compound; space group; theory; formation enthalpy [eV/atom]
Y3NiO6; Cmc21; r2SCAN+U; -3.2
CaCu5-type Cu5Y; P6/mmm, #191; r2SCAN; -0.2